r2SCAN meta-GGA gives the (110) surface of Sc4AgZn5 (P4/mmm) (4.6 Å film) an average DOS within approximately ±0.2 eV of the Fermi level of 0.970 states/eV per atom. r2SCAN meta-GGA gives the orthorhombic Fe4Ni5 (010) surface (Immm) (t_film = 13.2 Å) an average DOS within approximately ±0.2 eV of the Fermi level of 0.762 states/eV per atom, a spin polarization near the Fermi level of -59.38 % and a maximum spin magnetic moment on a single atom of 3.164 Bohr magnetons. r2SCAN meta-GGA predicts that the trigonal MgAu2ZnAl (11-20) surface (P3m1) (t_film = 8.9 Å) (remark: doubtful) has an average DOS within approximately ±0.2 eV of the Fermi level of 0.270 states/eV per atom. DFT (PBEsol) predicts that rhombohedral SrRhZnIn (R3m) has an average DOS within approximately ±0.2 eV of the Fermi level of 0.706 states/eV per atom, an average band velocity magnitude at EF of 3.509 10⁵ m/s, a Hill shear modulus of 20.54 GPa, an aggregate Young's modulus Y (VRH) of 54.97 GPa, a C11 of 100.5 GPa and a C12 of 58.06 GPa. TASK predicts that the tetragonal Sc2HfCu (110) surface (P4/mmm) (t_film = 8.9 Å) has an average DOS within approximately ±0.2 eV of the Fermi level of 0.945 states/eV per atom. r2SCAN meta-GGA predicts that the (100) surface of Ti3MoIr2 (Cmmm) (4.4 Å film) has an average DOS within approximately ±0.2 eV of the Fermi level of 0.907 states/eV per atom. DFT (PBEsol) predicts that the monoclinic Cs2NbBr2I4 (110) surface (C2/m) (t_film = 13.6 Å) has an average DOS within approximately ±0.2 eV of the Fermi level of 1.076 states/eV per atom. DFT (PBEsol) gives the hexagonal La3Rh2PtSn3 (10-10) surface (P-62m) (t_film = 19.4 Å) an average DOS within approximately ±0.2 eV of the Fermi level of 0.611 states/eV per atom. vdW-DF3-opt2 predicts that the orthorhombic BaSr2Pd2 (100) surface (Cmc2_1) (t_film = 4.5 Å) has an average DOS within approximately ±0.2 eV of the Fermi level of 0.763 states/eV per atom. r2SCAN-L gives the rhombohedral Au2Sn3 (10-11) surface (R-3c) (t_film = 11.7 Å) an average DOS within approximately ±0.2 eV of the Fermi level of 0.466 states/eV per atom. r2SCAN+SOC gives the (110) facet of cubic LuPo (lutetium polonide) (Fm-3m) (t_film = 10.9 Å) an average DOS within approximately ±0.2 eV of the Fermi level of 0.881 states/eV per atom. DFT (PBEsol) predicts that the (010) surface of La3GeS2 (Immm) (8.9 Å film) has an average DOS within approximately ±0.2 eV of the Fermi level of 0.447 states/eV per atom. r2SCAN meta-GGA gives the tetragonal La2Sb (101) surface (P4/nmm) (t_film = 4.1 Å) an average DOS within approximately ±0.2 eV of the Fermi level of 1.067 states/eV per atom. DFT (PBEsol) predicts that the tetragonal V2MoO6 (100) surface (P4_2/mnm) (t_film = 9.3 Å) has an average DOS within approximately ±0.2 eV of the Fermi level of 0.482 states/eV per atom, a spin polarization near the Fermi level of 27.70 % and a maximum spin magnetic moment on a single atom of 0.743 Bohr magnetons. optPBE-vdW predicts that the ZrNiAl-type GdPdAl (10-10) surface (t_film = 6.2 Å) (remark: doubtful) has an average DOS within approximately ±0.2 eV of the Fermi level of 1.305 states/eV per atom. HSE06 hybrid DFT predicts that a (11-20) film of CaNbB4 (about 8 Å thick, with magnesium in place of the outermost calcium) has an average DOS within approximately ±0.2 eV of the Fermi level of 0.291 states/eV per atom. r2SCAN+D3(BJ)-ATM gives the hexagonal ScZrIn (10-10) surface (P6_3/mmc) (t_film = 4.3 Å) (remark: doubtful: the cells may differ in a second way, such as a distortion that only some of them made, so their differences needn't come from the stated change) an average DOS within approximately ±0.2 eV of the Fermi level of 1.472 states/eV per atom. WC predicts that the cubic YPd2Sn (110) surface (Fm-3m) (t_film = 4.7 Å) (remark: doubtful) has an average DOS within approximately ±0.2 eV of the Fermi level of 0.529 states/eV per atom. DFT (PBEsol) predicts that the tetragonal GaSnBi (110) surface (I4mm) (t_film = 12.2 Å) (remark: doubtful) has an average DOS within approximately ±0.2 eV of the Fermi level of 0.436 states/eV per atom. HISS gives the (100) surface of HfVGa (P4/nmm) (3.7 Å film) an average DOS within approximately ±0.2 eV of the Fermi level of 0.806 states/eV per atom. DFT (PBEsol) predicts that the orthorhombic V2Rh3 (001) surface (Immm) (t_film = 20.6 Å) has an average DOS within approximately ±0.2 eV of the Fermi level of 1.106 states/eV per atom. r2SCAN meta-GGA predicts that cubic HfCoNiIn (F-43m) has an average DOS within approximately ±0.2 eV of the Fermi level of 0.251 states/eV per atom, an average band velocity magnitude at EF of 4.768 10⁵ m/s, a spin polarization near the Fermi level of 41.33 % and a maximum spin magnetic moment on a single atom of 1.565 Bohr magnetons. DFT (PBEsol) gives the tetragonal CoPd4Al5 (101) surface (P4/mmm) (t_film = 5.8 Å) an average DOS within approximately ±0.2 eV of the Fermi level of 0.553 states/eV per atom, a spin polarization near the Fermi level of 1.62 % and a maximum spin magnetic moment on a single atom of 0.134 Bohr magnetons. r2SCAN meta-GGA predicts that the hexagonal FePt2 (10-10) surface (P-62m) (t_film = 19.1 Å) has an average DOS within approximately ±0.2 eV of the Fermi level of 0.621 states/eV per atom, a spin polarization near the Fermi level of -55.78 % and a maximum spin magnetic moment on a single atom of 3.465 Bohr magnetons. HSE06 hybrid DFT predicts that the tetragonal Y3Cu (110) surface (P4/mmm) (t_film = 4.9 Å) has an average DOS within approximately ±0.2 eV of the Fermi level of 1.092 states/eV per atom. r2SCAN meta-GGA predicts that a (001) film of Ti2NbGe6 (about 14 Å thick ({0001} on the underlying hexagonal axes), with Mo for the outermost Ti) has an average DOS within approximately ±0.2 eV of the Fermi level of 0.584 states/eV per atom. r2SCAN meta-GGA predicts that a (10-10) film of La6GaSn2 (ca. 7 Å thick, in the ordered crystal's own setting, outermost La sites occupied by Sc) has an average DOS within approximately ±0.2 eV of the Fermi level of 1.042 states/eV per atom. HSE06 hybrid DFT gives orthorhombic Hf2ZrIn3 (Cmmm) an average DOS within approximately ±0.2 eV of the Fermi level of 0.471 states/eV per atom. BLYP predicts that the (101) surface of Ca3La4 (I4/mmm) (7.4 Å film) (remark: doubtful) has an average DOS within approximately ±0.2 eV of the Fermi level of 1.474 states/eV per atom. r2SCAN+SOC predicts that tetragonal LaPt2B2C (lanthanum platinum borocarbide) (I4/mmm) has an average DOS within approximately ±0.2 eV of the Fermi level of 0.330 states/eV per atom. vdW-DF-C09 gives HfZn8 (I4/mmm) an average DOS within approximately ±0.2 eV of the Fermi level of 0.331 states/eV per atom. HSE06 hybrid DFT predicts that the orthorhombic CoPt3 (110) surface (Pmmm) (t_film = 8.8 Å) has an average DOS within approximately ±0.2 eV of the Fermi level of 0.427 states/eV per atom, a spin polarization near the Fermi level of -9.52 % and a maximum spin magnetic moment on a single atom of 2.549 Bohr magnetons.